Calculated properties

| compound | space group | theory | remark | Pugh's ductility index (B/G) | longitudinal acoustic velocity [km s⁻¹] | S-wave velocity VS [km s⁻¹] | average speed of sound [km s⁻¹] | ΘD [K] | glass limit of κ_lat [W/mK] |
|---|---|---|---|---|---|---|---|---|---|
| tetragonal cobalt manganese telluride (CoMnTe₂) | P4̄m2 | r²SCAN+rVV10 | - | 1.26 | 2.64 | 1.64 | 1.81 | 183 | 0.38 |
| tetragonal Ge₃La₂Rh₄Si | P4̄m2 | r2SCAN | metallic, and in good metals electrons carry most of the heat | 2.90 | 4.95 | 2.41 | 2.70 | 305 | 0.78 |
| tetragonal Ca₂AgAu₃Sn₄ intermetallic | P4̄m2 | r2SCAN | metallic, and in good metals electrons carry most of the heat | 5.99 | 3.15 | 1.16 | 1.32 | 136 | 0.36 |
| monoclinic MnNi₃Cu₄ intermetallic | C2/m | r2SCAN | metallic, and in good metals electrons carry most of the heat | 2.65 | 5.41 | 2.71 | 3.04 | 404 | 1.2 |
| monoclinic iron phosphorus trisulfide | C2/m | r²SCAN+rVV10 | - | 1.70 | 4.57 | 2.62 | 2.92 | 323 | 0.76 |
| orthorhombic IrPtZn₆ intermetallic | Pmm2 | r2SCAN | metallic, and in good metals electrons carry most of the heat | 2.99 | 4.25 | 2.04 | 2.30 | 285 | 0.80 |
| Ba2Rh2Sb | C2/c | r²SCAN+rVV10 | metallic, and in good metals electrons carry most of the heat | 2.76 | 3.50 | 1.73 | 1.94 | 195 | 0.44 |
| orthorhombic LuCoSn intermetallic | Pnma | r2SCAN | metallic, and in good metals electrons carry most of the heat | 1.56 | 3.91 | 2.30 | 2.55 | 280 | 0.65 |
| tetragonal Nb₄Sb₂Si | I4/mcm | r2SCAN | metallic, and in good metals electrons carry most of the heat | 1.60 | 5.49 | 3.20 | 3.55 | 395 | 0.92 |
| MgNi2In2 | P-3m1 | r2SCAN | metallic, and in good metals electrons carry most of the heat | 1.93 | 4.77 | 2.64 | 2.94 | 340 | 0.84 |
| rhombohedral lithium terbium selenide (LiTbSe₂) | R3̄m | r2SCAN | - | 1.66 | 3.72 | 2.15 | 2.39 | 249 | 0.55 |
| orthorhombic Ba₄BiOSb | Cmcm | r²SCAN+rVV10 | - | 1.69 | 3.36 | 1.93 | 2.15 | 193 | 0.37 |
| orthorhombic mercury zinc selenide (HgZnSe₂) | Pmn2₁ | r²SCAN+rVV10 | - | 3.01 | 3.50 | 1.68 | 1.89 | 191 | 0.44 |
| Th2Zn17-type Al₂Fe₁₅Sm₂ | - | r2SCAN | metallic, and in good metals electrons carry most of the heat | 1.90 | 5.28 | 2.94 | 3.27 | 402 | 1.1 |
| Mg3Ru2PtSn3 | P-62m | r2SCAN | metallic, and in good metals electrons carry most of the heat | 2.27 | 4.65 | 2.45 | 2.74 | 313 | 0.78 |
| tetragonal Pd₅SbSe | P4/mmm | r2SCAN | metallic, and in good metals electrons carry most of the heat | 5.12 | 4.10 | 1.61 | 1.83 | 212 | 0.62 |
| monoclinic strontium aluminum silicide (Sr₂Al₂Si) | C2/m | r2SCAN | metallic, and in good metals electrons carry most of the heat | 1.32 | 5.36 | 3.29 | 3.63 | 356 | 0.72 |
| Ba3InTe2O9 | P-3m1 | r2SCAN | metallic, and in good metals electrons carry most of the heat | 1.93 | 5.82 | 3.22 | 3.59 | 431 | 1.1 |
| tetragonal Cu₂EuNbO₈Sr₂ | I4/mcm | r2SCAN | - | 1.82 | 6.20 | 3.49 | 3.89 | 499 | 1.4 |
| rhombohedral HfZr₃Co₈ intermetallic | R3m | r2SCAN | metallic, and in good metals electrons carry most of the heat | 2.11 | 5.49 | 2.96 | 3.30 | 409 | 1.1 |
| K2ZnTe2 | Ibam | r²SCAN+rVV10 | - | 2.27 | 2.94 | 1.55 | 1.73 | 158 | 0.32 |
| tetragonal niobium manganese phosphide (Nb₅Mn₄P₄) | I4/m | r2SCAN | metallic, and in good metals electrons carry most of the heat | 1.63 | 6.72 | 3.90 | 4.33 | 538 | 1.4 |
| rhombohedral As₃La₈STe₄ | R3̄m | r²SCAN+rVV10 | metallic, and in good metals electrons carry most of the heat | 1.81 | 4.29 | 2.42 | 2.69 | 255 | 0.51 |
| monoclinic S₃Se₃Zr₂ | Pm | r²SCAN+rVV10 | - | 1.77 | 3.75 | 2.13 | 2.37 | 248 | 0.55 |